amorphous HfO₂ surface with an OH density of 6.7 nm⁻², reaction O-[C4H12NSi]* + MoO2Cl2 → O-MoOCl2(O[C4H12NSi])* at a full inhibitor layer of bis(dimethylamino)dimethylsilane (bound by SiMe2(NMe2)2 + H* → SiC4H12N* + C2H7N; 1.7 per nm²), 1.19 nm² supercell, gas pressure 10 Pa | transition-state theory on HSE06-D3(BJ)//r²SCAN+rVV10 (remark: not checked against measurements; an unconfirmed saddle; one patch of a glass that a learned potential made; the product can fall back, so it assumes a further step that takes 1 s; with estimated vibrations) | log10 of the net turnover frequency in s⁻¹ at 250 °C, neglecting competing reactions -11.5 | log10 of the net turnover frequency in s⁻¹ at 400 °C, neglecting competing reactions -7.3 | log10 of the net turnover frequency in s⁻¹ at 550 °C, neglecting competing reactions -6.9